| formula | symmetry | functional | magnetic moment [μB/atom] |
|---|---|---|---|
| RuLi₂Na₃O₄ | C2 | HSE03 | 0.3 |